Computed values

Compound  Space group  Case  expt.  Method  Remark  Result
Cd2SeTe  P-4m2  -  -  PET-OMat-S (machine-learned potential)  -  VRH shear modulus G 14.18 GPa; Hill-averaged Young's modulus 38.00 GPa; structural energy difference relative to the R3m form -4.42 meV per atom
LiAuCl2  P3m1  -  -  GGA-PBE  -  electron effective mass m* 0.36 m0
CoCu5Sn6  R-3  -3% (0001) biaxial strain  -  GGA-PBE  -  calculated bandgap 0.00 eV
InAuSb2  P-4m2  -  -  PET-MAD-S 1.6 (machine-learned potential)  doubtful: it relaxed to a cell whose proportions differ from the given one's by over 8%  bulk modulus K 40 GPa
Co4SnP  P-6m2  at 4 GPa  -  GGA-PBE  -  cell parameter a 4.035 Å; lattice constant c 5.074 Å; ρ_calc 8.946 g/cm3; average distance from each atom to its closest neighbor 2.358 Å; shortest Sn nearest-neighbour distance 2.330 Å; maximum first-shell bond length around tin 2.682 Å
Na2FBr  Pmmn  -1.6% (100) biaxial strain  -  GGA-PBE  -  E_strain 2.105 meV per atom; average of the two in-plane principal stresses (tension taken as positive) -0.930 GPa
LiLu4Co  F-43m  -  -  GGA-PBE  -  cell parameter a 13.18 Å
t-HfO2  -  -1% (001) biaxial strain  -  SCAN  -  electron effective mass m* 0.88 m0
WReS6  P4/m  -  -  MACE-MPA-0 (machine-learned potential)  -  bulk modulus K 86 GPa
Zr3TiO8  C222  -2.25% (100) biaxial strain  -  r2SCANh  doubtful: it includes the strain energy of another functional's geometry  E_strain 9.736 meV per atom
B2NP  Amm2  2 GPa  -  rVV10  -  electron effective mass m* 0.43 m0
L10 NiFe  P4/mmm  -1.5% (100) biaxial strain  unstrained Fe0.5Ni0.5 (alloy, Fm-3m): ordered moment 2.54 μB (single crystal, for Fe, 300 K, disordered, neutron scattering)  GGA-PBE  -  average DOS within approximately ±0.2 eV of the Fermi level 0.628 states/eV per atom; average Fermi velocity 4.635 10⁵ m/s; spin polarization P close to the Fermi level -25.36 %; highest spin moment of any atom 2.506 Bohr magnetons